Simulation summary

Within SCAN, LaScSi₂O₇ (C2, no. 5) (remark: doubtful) is found to have a directionally averaged hole effective mass (harmonic mean) of 2.637 mₑ.
Al4PAs3 (Cm) (-2.25% biaxial strain in the (001) plane) was studied in GLLB-SC, where its directionally averaged hole effective mass (harmonic mean) equals 0.417 mₑ.
CsPbBr₂I (Amm2, no. 38) (+3% uniaxial strain parallel to [100]) was studied in PBE, where its directionally averaged hole effective mass (harmonic mean) equals 0.188 mₑ.
Within PBEsol, Sr₂SeSO₂ (Cc, no. 9) is found to have a directionally averaged hole effective mass (harmonic mean) of 1.351 mₑ.
rock-salt MgS (Fm-3m) (+1.8% shear strain between [001] and [110]) was studied in r2SCAN, where its directionally averaged hole effective mass (harmonic mean) equals 0.549 mₑ, its strain energy equals 1.071 meV/atom and its shear stress component equals 1.086 GPa.
KSrHfBiO6 (F-43m) (+0.75% biaxial strain in the (111) plane) was studied in PBE (remark: doubtful), where its directionally averaged hole effective mass (harmonic mean) equals 1.407 mₑ.
GeSi₇C₈ (Cm, no. 8) was studied in PBEsol, where its directionally averaged hole effective mass (harmonic mean) equals 0.718 mₑ.
Within vdW-DF2, Sr₂TiGeO₆ (Fm3̄m, no. 225) (remark: doubtful) is found to have a directionally averaged hole effective mass (harmonic mean) of 1.127 mₑ.
Zn₂SSe (P3m1, no. 156) ((0001) plane strained biaxially by -2.4%) was studied in PBEsol, where its directionally averaged hole effective mass (harmonic mean) equals 0.360 mₑ, its strain energy equals 11.97 meV/atom and its average of the two in-plane principal stresses (tension taken as positive) equals -3.694 GPa.
Rb2KBiF6 (Fm-3m) was studied in PBE, where its directionally averaged hole effective mass (harmonic mean) equals 1.971 mₑ.
Within PBE, zinc blende AlAs (F4̄3m, no. 216) ((110) plane strained biaxially by -1.6%) is found to have a directionally averaged hole effective mass (harmonic mean) of 0.235 mₑ, a strain energy of 5.539 meV/atom and an average of the two in-plane principal stresses (tension taken as positive) of -2.344 GPa.
Within GLLB-SC, HfGeSi₂O₈ (Imm2, no. 44) ((001) plane strained biaxially by -2%) is found to have a directionally averaged hole effective mass (harmonic mean) of 1.544 mₑ.
LuOBiS2 (P4/nmm) (on the lattice of LaOBiS2) was studied in PBE+D3(BJ), where its directionally averaged hole effective mass (harmonic mean) equals 0.278 mₑ.
CdInAlO₄ (R3m, no. 160) ([112̄0]–[0001] shear strain: +6.75%) was studied in PBE (remark: doubtful), where its directionally averaged hole effective mass (harmonic mean) equals 2.668 mₑ.
Within PBE, InAlN₂ (Pmn2₁, no. 31) ((001) plane strained biaxially by +3%) is found to have a directionally averaged hole effective mass (harmonic mean) of 0.411 mₑ, a strain energy of 22.02 meV/atom and an average of the two in-plane principal stresses (tension taken as positive) of 8.659 GPa.
Within PBEsol+D3(BJ), KLi2AuO2 (I4mm) (remark: doubtful) is found to have a directionally averaged hole effective mass (harmonic mean) of 1.839 mₑ.
A nanosheet of WSeS was studied in PBEsol+SOC, where its directionally averaged hole effective mass (harmonic mean) equals 0.350 mₑ.
Within RPBE, Mg₂PI (R3m, no. 160) (remark: doubtful) is found to have a directionally averaged hole effective mass (harmonic mean) of 0.480 mₑ.
Within vdW-DF2, Ba2InNbO6 (P4/mmm) (+1% biaxial strain in the (001) plane, other dimensions held) (remark: doubtful) is found to have a directionally averaged hole effective mass (harmonic mean) of 0.684 mₑ.
Within r2SCAN, KF (Fm-3m) (at 2.5 GPa) (remark: doubtful) is found to have a directionally averaged hole effective mass (harmonic mean) of 2.683 mₑ.
Cu₄InGa₃O₈ (P3̄m1, no. 164) was studied in vdW-DF-cx (remark: doubtful), where its directionally averaged hole effective mass (harmonic mean) equals 1.598 mₑ.
In₂PI (P6̄m2, no. 187) was studied in rev-vdW-DF2, where its directionally averaged hole effective mass (harmonic mean) equals 0.789 mₑ.
Within mBJ, smithsonite (ZnCO3) (R-3c) (+1.5% biaxial strain in the (10-10) plane) is found to have a directionally averaged hole effective mass (harmonic mean) of 1.971 mₑ.
NaNbO₃ (Amm2, no. 38) (-2% uniaxial strain parallel to [010]) was studied in PBEsol (remark: doubtful), where its directionally averaged hole effective mass (harmonic mean) equals 1.612 mₑ.